HSE06+D3(BJ) gives C<sub>6</sub>H<sub>5</sub>N<sub>3</sub>OTe (P2<sub>1</sub>) (at 6 GPa) a computed band gap of 2.3 eV. rSCAN gives β-HgS a formation energy of -0.3 eV/atom. Experiment gives it a formation enthalpy of -53.6 kJ/mol (black, cubic). rev-vdW-DF2 predicts that Te<sub>2</sub>Se (P6<sub>3</sub>mc) (-1.5% uniaxial strain along [0001]) has a volume of 30 Å³/atom. DFT (PBEsol) gives Mg2TaN3 (C2/c) (+1.5% uniaxial strain along [010]) a hole mass (harmonic mean over directions) of 0.589 m_e, an energy relative to the unstrained cell of 0.878 meV/atom and a uniaxial stress, positive in tension of 1.644 GPa. DFT (PBEsol) gives InWN3 (Pmc21) (+1% biaxial strain in the (001) plane) a computed band gap of 0.9 eV. mBJ predicts that CaZnO<sub>2</sub> (Pmmn) (+2.4% biaxial strain in the (001) plane) (remark: doubtful) has a hole mass (harmonic mean over directions) of 1.032 m_e. DFT (PBEsol) gives Y6In3O2 (I4/mmm) a formation energy of -1.4 eV/atom. r2SCAN+SOC predicts that SrCaAuN (Cmcm) (remark: doubtful: it includes the strain energy of another functional's geometry) has a formation energy of -0.9 eV/atom. WC gives antiperovskite Ca<sub>3</sub>SnO (Pm-3m) (-0.75% biaxial strain in the (110) plane) a computed band gap of 0.0 eV. r2SCAN meta-GGA predicts that Mg<sub>2</sub>Zn<sub>3</sub>S<sub>5</sub> (I-4m2) has an electron effective mass of 0.23 m_e. rigid-ion Morse (force field) predicts that TiGeO<sub>4</sub> (Cm) (remark: doubtful: it relaxed to a cell whose proportions differ from the given one's by over 8%) has a volume of 12 Å³/atom. DFT (PBEsol) predicts that Rh5Cu (P-3m1) has a density of 12.09 g/cm³, a mean distance to the nearest neighbour of 2.634 Å, a lattice constant a of 2.665 Å, a lattice constant c of 12.91 Å and a mean distance from the Cu site to its 12 nearest neighbours of 2.636 Å. CAM-B3LYP gives CsCdCl2Br (P4/mmm) an elastic constant C33 of 52.73 GPa, an elastic constant C44 of 12.20 GPa, a Poisson's ratio (Hill average) of 0.300, a longitudinal speed of sound in a polycrystal of 3.513 km/s, a transverse speed of sound in a polycrystal of 1.877 km/s and an elastic Debye temperature of 197.9 K. AK13 predicts that Ca<sub>2</sub>GeP<sub>2</sub> (Cmc2<sub>1</sub>) has a computed band gap of 1.0 eV. DFT (PBEsol) predicts that KPF6 (R-3) (+5.4% shear strain between [0001] and [11-20]) has a hole mass (harmonic mean over directions) of 4.777 m_e, an energy relative to the unstrained cell of 0.887 meV/atom and a shear stress of 0.389 GPa. PBEsol+DMFT predicts that Co<sub>2</sub>PtAl<sub>3</sub> (P4/mmm) has a largest lasting moment of a d shell in the paramagnet of 0.126 μB, a largest instantaneous moment of a d shell of 1.317 μB and a mass enhancement of the quasiparticles of 1.265.